DFT results

Ba₂F₆OTi (Cc, no. 9) by DFT-PBEsol → calculated energy gap 3.98 eV
RbK3Nb3SbO12 (R3m) by DFT-r2SCAN → calculated energy gap 2.94 eV